Simulation summary

wurtzite aluminium nitride in P6₃mc, Mg replacing Al neighboring Ca replacing Al (Mg_Al–Ca_Al), charge +1, spin 3/2, about Cs symmetry, nucleus: N with 3 Al at 1.90 to 1.95 Å and 1 Ca at 2.23 Å, 3.76 Å from the atom with the most spin, mean of 2 alike by r2SCAN on HSE06 geometries (remark: a state with opposed spins is lower; the ground state is unsure; in a test radical the isotropic part was over 25% off the all-electron value) => isotropic part of the nitrogen-14 hyperfine tensor 13.6 MHz, dipolar hyperfine coupling T of ¹⁴N (A∥ = A_iso + 2T) 10.9 MHz